Calculated properties

1. gaseous Te(SH), name: (sulfanyl)tellurium: binary-encounter-Bethe (BEB) theory on G0W0 levels//ωB97X-D3(BJ) (remark: not checked against measurements) position of the maximum in the electron ionisation cross-section 53 eV
2. gaseous BMe3(NH3), name: amminetrimethylboron: binary-encounter-Bethe (BEB) theory on G0W0 levels//ωB97X-D3(BJ) (remark: not checked against measurements) position of the maximum in the electron ionisation cross-section 70 eV
3. gaseous Ge(CH2SiMe3)Cl3, name: trichloro(trimethylsilylmethyl)germane: binary-encounter-Bethe (BEB) theory on G0W0 levels//ωB97X-D3(BJ) (remark: not checked against measurements) position of the maximum in the electron ionisation cross-section 68 eV
4. gaseous (CF3)2C=CH2, name: hexafluoroisobutene: binary-encounter-Bethe (BEB) theory on G0W0 levels//ωB97X-D3(BJ) (remark: not checked against measurements) position of the maximum in the electron ionisation cross-section 110 eV